We ran r²SCAN+rVV10 on Sr6RhPt (Amm2) and found that its free-carrier plasma energy without interband screening is 2.40 eV, its lowest unscreened intraband plasma energy over electric-field directions is 1.91 eV, its lowest plasmon frequency is 5.90 eV, its plasmonic quality factor −ε1/ε2 at 633 nm is 0.43, its solar absorptance of an opaque sample is 44 % and its T_lum (film thickness 10 nm) is 44 %.